formula, system, functional, remark, result
free-standing (101) slab of tetragonal (P42/nmc) Hf0.5Zr0.5O2 with 5 cation layers, "Miller indices referred to a 3.6 × 3.6 × 5.2 Å cell, alternating Hf and Zr planes, under -3% biaxial strain, clean surfaces", r²SCAN+rVV10, not checked against measurements, effective coordination number (ECoN) of cation layer 1 from the positive polar face 6.4; effective coordination number (ECoN) of cation layer 2 from the positive polar face 7.0; effective coordination number (ECoN) of cation layer 3 from the positive polar face 6.9; effective coordination number (ECoN) of cation layer 4 from the positive polar face 7.1; effective coordination number (ECoN) of cation layer 5 from the positive polar face 6.6
free-standing (112) slab of tetragonal (P42/nmc) ZrO2 with 8 cation layers, "top and bottom surfaces each with 1 × (3 O removed, 2 N put in their place) per 37 Å² in-plane cell, indices in the 3.6 × 3.6 × 5.2 Å basis", r²SCAN+rVV10, not checked against measurements; it may have no barrier to the lower form; only metastable, ECN of cation layer 1 from the higher-vacuum-level face 4.8; ECN of cation layer 2 from the higher-vacuum-level face 6.4; ECN of cation layer 3 from the higher-vacuum-level face 7.0; ECN of cation layer 4 from the higher-vacuum-level face 6.1; ECN of cation layer 5 from the higher-vacuum-level face 6.6; ECN of cation layer 6 from the higher-vacuum-level face 6.3
"substrate-free HfO2 film 6 cation layers thick, cut parallel to the (100) plane of the monoclinic P21/c crystal", "1 O removed per 27 Å² of each surface, with 2 F added in place of each", r²SCAN+rVV10, not checked against measurements, "ECN of cation layer 1 from each surface, averaged over the two sides 5.6; ECN of cation layer 2 from each surface, averaged over the two sides 6.7; ECN of cation layer 3 from each surface, averaged over the two sides 6.8"